First-principles data

Compound; Space group; System; Method; Remark; Result
strontium orthosilicate; I4/mmm; -; rigid-ion Morse (force field); without LO-TO splitting; top optical phonon 798 cm-1
AlTaNb; Imma; on the lattice of NbWAl; DFT-HSE06; -; density of states within about 0.2 eV of the Fermi level 0.513 states/eV per atom
Al3IrCa; I4mm; -; DFT-HSE06; -; density of states within about 0.2 eV of the Fermi level 0.444 states/eV per atom
AgLaZnCa; P4mm; -; PET-OMat-S (machine-learned potential); -; "shear modulus (Hill average) 19.68 GPa; Young's modulus (Hill average) 50.11 GPa; elastic constant C11 54.05 GPa; elastic constant C12 28.60 GPa; elastic constant C13 26.37 GPa; elastic constant C33 60.40 GPa"
AuPt2Mg3; P4/mmm; -; OFR2; -; volume 15.8 Å³/atom
AgPdO2; Pmna; -; DFT-HSE06; doubtful: a missing or small moment may come from starting with too little spin, or none; energy of formation -0.19 eV/atom
Mg5Se3Te2; Imm2; -; PBEsol+D3(BJ); doubtful: it includes the strain energy of another functional's geometry; energy of formation -0.99 eV/atom
MgCs2I3Cl; Immm; -; r2SCAN+D4; without LO-TO splitting; top optical phonon 207 cm-1
Hg4MgSTe4; Imm2; -2% uniaxial strain along [001]; N12; -; lowest optical phonon at the zone centre (negative if imaginary) 13.31 cm⁻¹
Cu4ScY; C2/m; -; PET-OMat-S (machine-learned potential); -; volume 16.5 Å³/atom
NaHClBr; Cm; +1.5% biaxial strain in the (100) plane; r2SCAN+D3(BJ); -; theoretical band gap 5.50 eV
InPt2Zn; Pmm2; -; DFT (LDA); -; lowest optical phonon at the zone centre (negative if imaginary) 50.72 cm⁻¹